First-principles data

wurtzite GaN [P63mc], Cu on Ga's site by HSE06 → nearest-neighbour Cu–N distance, charge state -2 2.04 Å, off-centre displacement of the Cu atom at charge -2 0.08 Å